Calculated properties

According to RPBE, substitutional Be on the B site adjacent to substitutional C on the B site in h-BN (No. 194) (defect charge -1, Cs point symmetry, lattice constants taken from experiment) has an interatomic distance d_C–N from the defect C, averaged over 2 adjacent N atoms of 1.383 Å.